Relaxed structures from a DFT study of Cu on Zn's site next to S on O's site in ZnO (P63mc)

They can include metastable forms, forms that only their symmetry keeps from distorting, and reference structures, such as a clean host or a free molecule. Many lattices were held, and may come from another functional. Learned potentials proposed many of the starting structures, and made any amorphous part.

A supercell with the defect (1 Cu, 35 O, 1 S and 35 Zn atoms, charge +2, net moment 1 μB), relaxed in r2SCAN:
72
Lattice="1.6177 -8.4059 -5.2115 -1.6177 8.4059 -5.2115 9.7063 0 -5.2115" pbc="T T T"
O 8.09 -0.957 -13.684
Zn 8.084 0.919 -13.049
Zn 9.714 -1.705 -12.876
O 8.087 0.74 -11.085
S 7.479 3.694 -11.053
O 8.091 6.751 -11.128
O 8.056 -4.668 -11.035
O 6.423 -1.913 -11.03
O 9.741 -1.836 -10.975
O 4.893 0.961 -11.049
Zn 9.73 -3.751 -10.573
Zn 6.45 -3.766 -10.412
Zn 8.057 -1.067 -10.359
Zn 4.846 -0.907 -10.427
Zn 1.66 -0.838 -10.433
Zn 3.277 1.886 -10.41
Zn 6.543 1.655 -10.329
Zn 4.56 4.894 -10.279
Cu 7.948 5.437 -9.866
O 9.76 -3.676 -8.607
O 8.101 -6.528 -8.455
O 4.829 -0.952 -8.458
O 1.623 -0.934 -8.457
O 0.004 1.83 -8.467
O 3.23 -3.745 -8.447
O 6.483 -3.748 -8.422
O 8.073 -0.948 -8.409
O 6.46 1.824 -8.399
O 3.252 1.87 -8.447
O 1.626 4.662 -8.428
O 4.857 4.661 -8.421
O 8.077 4.72 -8.184
Zn 8.16 -4.624 -8.028
Zn -0.016 3.723 -8.009
Zn 9.731 -1.868 -7.876
Zn 6.489 -7.461 -7.822
Zn 1.632 -4.715 -7.839
Zn 4.866 -4.685 -7.807
Zn 3.221 -1.864 -7.789
Zn 6.447 -1.867 -7.831
Zn 1.637 0.947 -7.838
Zn 4.831 0.901 -7.795
Zn 8.108 0.913 -7.801
Zn 3.225 3.708 -7.796
Zn 6.446 3.678 -7.793
Zn 1.627 6.546 -7.841
Zn 4.869 6.554 -7.774
O -0.594 3.448 -6.048
O 3.284 -7.412 -5.852
O 1.661 -4.695 -5.868
O 6.46 -1.822 -5.85
O 1.63 0.935 -5.864
O 1.598 6.556 -5.859
O 4.881 -4.653 -5.835
O 3.258 -1.879 -5.825
O 4.833 0.952 -5.83
O 8.083 1.004 -5.846
O 3.183 3.722 -5.829
Zn 1.641 -6.549 -5.227
Zn 3.212 -3.739 -5.21
Zn 1.665 -0.921 -5.179
Zn 4.823 -0.878 -5.188
Zn 8.032 -0.824 -5.236
Zn -0.032 1.655 -5.211
Zn 3.22 1.859 -5.184
Zn 6.45 1.874 -5.221
Zn 1.8 4.823 -5.125
O -0.003 1.853 -3.275
O 1.646 -0.907 -3.223
O 4.876 -0.934 -3.22
O 3.252 1.875 -3.222
Zn 1.631 0.951 -2.606

A supercell with the defect (1 Cu, 35 O, 1 S and 35 Zn atoms, charge +2, net moment 1 μB), relaxed in HSE06:
72
Lattice="1.6177 -8.4059 -5.2115 -1.6177 8.4059 -5.2115 9.7063 0 -5.2115" pbc="T T T"
O 8.103 -0.969 -13.69
Zn 8.082 0.915 -13.054
Zn 9.72 -1.705 -12.858
O 8.088 0.743 -11.088
S 7.498 3.685 -11.063
O 8.089 6.744 -11.119
O 8.057 -4.668 -11.035
O 6.428 -1.909 -11.03
O 9.742 -1.837 -10.962
O 4.887 0.961 -11.049
Zn 9.729 -3.749 -10.565
Zn 6.453 -3.762 -10.416
Zn 8.06 -1.06 -10.357
Zn 4.849 -0.906 -10.427
Zn 1.662 -0.833 -10.439
Zn 3.274 1.889 -10.409
Zn 6.54 1.649 -10.332
Zn 4.541 4.901 -10.274
Cu 7.946 5.436 -9.864
O 9.761 -3.68 -8.6
O 8.098 -6.537 -8.46
O 4.833 -0.953 -8.456
O 1.62 -0.943 -8.461
O 0.002 1.826 -8.471
O 3.23 -3.746 -8.445
O 6.484 -3.748 -8.422
O 8.075 -0.946 -8.407
O 6.458 1.828 -8.404
O 3.247 1.868 -8.445
O 1.625 4.659 -8.427
O 4.856 4.662 -8.423
O 8.078 4.725 -8.189
Zn 8.159 -4.633 -8.047
Zn -0.019 3.716 -8.013
Zn 9.731 -1.869 -7.872
Zn 6.484 -7.461 -7.822
Zn 1.632 -4.713 -7.832
Zn 4.868 -4.687 -7.808
Zn 3.224 -1.863 -7.79
Zn 6.452 -1.868 -7.829
Zn 1.633 0.94 -7.84
Zn 4.83 0.903 -7.799
Zn 8.104 0.918 -7.806
Zn 3.223 3.706 -7.796
Zn 6.448 3.682 -7.794
Zn 1.63 6.543 -7.839
Zn 4.873 6.556 -7.776
O -0.589 3.452 -6.044
O 3.282 -7.408 -5.853
O 1.656 -4.694 -5.863
O 1.626 0.931 -5.863
O 8.079 1.006 -5.851
O 1.601 6.555 -5.855
O 4.876 -4.65 -5.835
O 3.259 -1.877 -5.824
O 6.462 -1.822 -5.846
O 4.829 0.953 -5.833
O 3.186 3.725 -5.828
Zn 1.637 -6.549 -5.231
Zn 3.206 -3.738 -5.21
Zn 1.667 -0.923 -5.171
Zn 4.824 -0.874 -5.189
Zn 8.032 -0.816 -5.243
Zn -0.034 1.657 -5.211
Zn 3.216 1.859 -5.189
Zn 6.447 1.873 -5.227
Zn 1.811 4.826 -5.119
O -0.004 1.855 -3.275
O 1.648 -0.91 -3.216
O 4.878 -0.937 -3.22
O 3.249 1.875 -3.225
Zn 1.63 0.951 -2.607

A supercell with the defect (1 Cu, 35 O, 1 S and 35 Zn atoms, charge +2, net moment 1 μB), relaxed in PBEsol:
72
Lattice="1.6177 -8.4059 -5.2115 -1.6177 8.4059 -5.2115 9.7063 0 -5.2115" pbc="T T T"
O 8.08 -0.947 -13.676
Zn 8.084 0.927 -13.046
Zn 9.711 -1.719 -12.903
O 8.082 0.744 -11.082
S 7.472 3.688 -11.063
O 8.092 6.752 -11.136
O 8.063 -4.672 -11.045
O 6.423 -1.912 -11.028
O 9.739 -1.84 -10.996
O 4.891 0.967 -11.048
Zn 9.733 -3.751 -10.575
Zn 6.464 -3.767 -10.413
Zn 8.062 -1.066 -10.368
Zn 4.854 -0.896 -10.422
Zn 1.658 -0.848 -10.423
Zn 3.272 1.884 -10.405
Zn 6.54 1.664 -10.327
Zn 4.549 4.904 -10.271
Cu 7.949 5.43 -9.882
O 9.757 -3.674 -8.61
O 8.099 -6.524 -8.454
O 4.832 -0.951 -8.455
O 1.629 -0.931 -8.45
O 0.003 1.829 -8.473
O 3.239 -3.741 -8.437
O 6.485 -3.746 -8.424
O 8.075 -0.947 -8.418
O 6.458 1.822 -8.398
O 3.249 1.869 -8.443
O 1.623 4.663 -8.425
O 4.85 4.664 -8.416
O 8.077 4.705 -8.203
Zn 8.157 -4.621 -8.02
Zn -0.02 3.722 -8.015
Zn 9.729 -1.867 -7.88
Zn 6.489 -7.458 -7.82
Zn 1.638 -4.713 -7.845
Zn 4.872 -4.687 -7.8
Zn 3.225 -1.859 -7.781
Zn 6.452 -1.864 -7.833
Zn 1.633 0.948 -7.834
Zn 4.828 0.902 -7.79
Zn 8.106 0.912 -7.801
Zn 3.22 3.707 -7.793
Zn 6.442 3.678 -7.802
Zn 1.625 6.549 -7.841
Zn 4.864 6.558 -7.771
O -0.613 3.42 -6.069
O 1.661 -4.697 -5.874
O 6.459 -1.819 -5.854
O 1.628 0.937 -5.861
O 1.606 6.568 -5.86
O 3.283 -7.421 -5.85
O 4.879 -4.654 -5.831
O 3.257 -1.878 -5.82
O 4.832 0.953 -5.827
O 8.081 0.995 -5.846
O 3.195 3.721 -5.827
Zn 1.639 -6.553 -5.232
Zn 3.209 -3.739 -5.206
Zn 1.658 -0.923 -5.185
Zn 4.823 -0.877 -5.184
Zn 8.036 -0.834 -5.226
Zn -0.035 1.653 -5.204
Zn 3.218 1.857 -5.179
Zn 6.453 1.873 -5.221
Zn 1.85 4.851 -5.106
O -0.001 1.85 -3.27
O 1.643 -0.909 -3.229
O 4.873 -0.93 -3.218
O 3.249 1.875 -3.219
Zn 1.631 0.945 -2.602

A supercell with the defect (1 Cu, 35 O, 1 S and 35 Zn atoms, charge +2, net moment 1 μB), relaxed in RPBE:
72
Lattice="1.6177 -8.4059 -5.2115 -1.6177 8.4059 -5.2115 9.7063 0 -5.2115" pbc="T T T"
O 8.09 -0.951 -13.688
Zn 8.08 0.928 -13.051
Zn 9.715 -1.681 -12.85
O 8.096 0.751 -11.087
O 4.903 0.954 -11.05
O 8.082 6.764 -11.144
O 8.026 -4.656 -11.026
O 6.412 -1.923 -11.037
S 7.516 3.721 -11.015
O 9.739 -1.832 -10.947
Zn 9.718 -3.76 -10.572
Zn 6.4 -3.775 -10.396
Zn 8.037 -1.066 -10.361
Zn 4.822 -0.929 -10.442
Zn 1.655 -0.84 -10.436
Zn 3.291 1.885 -10.414
Zn 6.548 1.681 -10.342
Zn 4.646 4.852 -10.325
Cu 7.93 5.477 -9.836
O 9.762 -3.686 -8.599
O 3.206 -3.761 -8.477
O 4.821 -0.962 -8.469
O 1.623 -0.937 -8.459
O 3.264 1.87 -8.45
O 8.095 -6.51 -8.429
O 6.485 -3.754 -8.403
O 8.071 -0.941 -8.408
O 0.008 1.837 -8.447
O 6.458 1.824 -8.406
O 1.642 4.664 -8.427
O 4.873 4.653 -8.444
O 8.068 4.732 -8.15
Zn 8.161 -4.61 -7.965
Zn -0.002 3.733 -7.998
Zn 9.73 -1.873 -7.889
Zn 6.485 -7.464 -7.822
Zn 1.619 -4.716 -7.831
Zn 4.843 -4.682 -7.832
Zn 3.218 -1.889 -7.809
Zn 6.443 -1.864 -7.844
Zn 1.65 0.946 -7.845
Zn 4.835 0.887 -7.798
Zn 8.107 0.92 -7.799
Zn 3.245 3.71 -7.798
Zn 6.445 3.669 -7.785
Zn 4.876 6.539 -7.784
Zn 1.635 6.551 -7.848
O -0.522 3.517 -5.99
O 1.667 -4.688 -5.857
O 4.91 -4.66 -5.856
O 6.481 -1.83 -5.863
O 1.64 0.926 -5.872
O 1.574 6.532 -5.868
O 3.286 -7.406 -5.847
O 3.269 -1.892 -5.84
O 4.843 0.943 -5.83
O 8.077 1.033 -5.839
O 3.133 3.719 -5.83
Zn 1.645 -6.542 -5.212
Zn 3.243 -3.75 -5.209
Zn 1.685 -0.929 -5.18
Zn 4.838 -0.899 -5.195
Zn 8.029 -0.803 -5.243
Zn -0.015 1.657 -5.213
Zn 3.228 1.854 -5.191
Zn 6.439 1.891 -5.198
Zn 1.635 4.745 -5.188
O -0.004 1.854 -3.275
O 1.648 -0.906 -3.222
O 4.886 -0.936 -3.225
O 3.25 1.868 -3.227
Zn 1.627 0.952 -2.603
